According to MACE-MPA-0 (machine-learned potential), orthorhombic Hf$_{2}$TiTaSi$_{4}$ (Pmmm, #47) (at 12 GPa) has a V/N of 15.1 Å³ per atom.
According to DFT-PBE, tetragonal VMo$_{2}$As (I-42m, #121) has a unit cell dimension a of 9.920 Å and a lattice parameter c of 4.881 Å.
At the MACE-MPA-0 (machine-learned potential) level, monoclinic YGaAl$_{6}$N$_{8}$ (C2/m, #12) (remark: without LO-TO splitting) shows a highest phonon wavenumber at q = 0 (without LO–TO splitting) of 805 1/cm.
According to PET-OMat-S (machine-learned potential), monoclinic Fe$_{7}$Ni (C2/m, #12) has a lowest optical-branch frequency at the BZ center (negative for an imaginary mode) of 115.9 1/cm.